First-principles data

rVV10 run on MoReS4 in Pm finished: softest optical mode frequency at q = 0 (negative if unstable) = 73.72 cm-1
GGA-PBEsol run on CrNa2O4 in I-42m finished: softest optical mode frequency at q = 0 (negative if unstable) = 86.60 cm-1
SevenNet-0 (machine-learned potential) run on MnMg3O4 in I4/mmm (remark: not the ground state) finished: softest optical mode frequency at q = 0 (negative if unstable) = 182.3 cm-1
PET-MAD-S 1.6 (machine-learned potential) run on Ga4PtY in Cmcm finished: softest optical mode frequency at q = 0 (negative if unstable) = 54.71 cm-1
PET-OMAD-S (machine-learned potential) run on Ir3HfSc2 in P4/mmm finished: softest optical mode frequency at q = 0 (negative if unstable) = 69.57 cm-1
GGA-PBEsol run on PbLiRbCl6 in P312 finished: softest optical mode frequency at q = 0 (negative if unstable) = 43.21 cm-1, relative permittivity εr (electronic contribution, averaged over directions) = 3.063, isotropically averaged refractive index n(λ → ∞) = 1.750
PET-OMAD-S (machine-learned potential) run on TaWVC3 in P3m1 finished: softest optical mode frequency at q = 0 (negative if unstable) = 85.70 cm-1
PET-MAD-S 1.6 (machine-learned potential) run on Cu2GeSTe2 in Imm2 finished: softest optical mode frequency at q = 0 (negative if unstable) = 45.72 cm-1
GGA-PBEsol run on TaCo2Al5 in I4/mmm finished: softest optical mode frequency at q = 0 (negative if unstable) = 134.3 cm-1
PET-MAD-S 1.6 (machine-learned potential) run on GaCu2AgSc4 in R-3m finished: softest optical mode frequency at q = 0 (negative if unstable) = 71.88 cm-1
PET-MAD-S 1.6 (machine-learned potential) run on Sc3As2S in Immm finished: softest optical mode frequency at q = 0 (negative if unstable) = 106.7 cm-1
PET-OMAD-S (machine-learned potential) run on In2GeSTe2 in P3m1 finished: softest optical mode frequency at q = 0 (negative if unstable) = 60.36 cm-1